Simulation summary

Formula & Case & Functional & Remark & Result \\
\hline
H in place of O in a stack of (010) monoclinic HfO$_{2}$ between (110) Mo electrodes & 9.7 Å from the electrode's outer plane at interface 1, in the monoclinic HfO2, at a site bonded to 3 Hf, 9.4×10¹³ per cm² & LAK & one site in one model & equilibrium defect charge state at the electrode's Fermi level 1 e; Bader charge transfer from defect to electrode, in electrons gained by the electrode 0.25; Bader charge on H -0.66 e \\
amorphous indium-zinc oxide (2:1 In:Zn) & Zn atom (bonded to 4 O; 2.47 Å from the defect) at interstitial H (charge -1; as a hydroxyl; nearest metals Zn at 2.5 Å, In at 2.6 Å, In at 2.6 Å, Zn at 2.7 Å and In at 2.9 Å) & DFT (r2SCAN) & such values missed their lab check; a learned potential made the glass; it may ionize in a larger cell; metals trap two of the electrons, and in HSE06 such forms are almost never as stable as charge +1; includes a lasting rearrangement of the glass & ⁶⁷Zn quadrupole coupling constant (C_Q) 19.0 MHz; asymmetry parameter of the nuclear quadrupole interaction 0.85 \\
aqueous-phase hydrolysis of the Si-O linkage by H$_{3}$O⁺ in the SiH(GeH$_{3}$)$_{2}$-OH cluster representing SiGe & 3 further explicit waters, etchant at 1 mol/L, associative path & ωB97M-V/SMD//B3LYP-D4 & this method missed its lab check; probably too high, as the hydronium must stay beside the bond & gas-phase electronic contribution to the activation free energy at 25 °C -41.0 kJ mol⁻¹; continuum solvation term of the activation Gibbs energy ΔG‡ at 25 °C 35.9 kJ mol⁻¹; zero-point energy contribution to the Gibbs free energy of activation at 25 °C 4.2 kJ mol⁻¹; ΔH‡_thermal (25 °C, excl. ZPE) -2.0 kJ mol⁻¹; ΔG‡ − ΔH‡ at 25 °C (entropic term, −TΔS‡) 57.2 kJ mol⁻¹ \\
dissociation of adsorbed HCOOH into adsorbed HCOO and H on CH$_{2}$CHCH$_{2}$-precovered Ru(0001) (2.9 CH$_{2}$CHCH$_{2}$ per nm²) & 1.02 nm² cell & r2SCAN+rVV10//rev-vdW-DF2 & not checked against measurements & energy of reaction with all species adsorbed separately -1.46 eV \\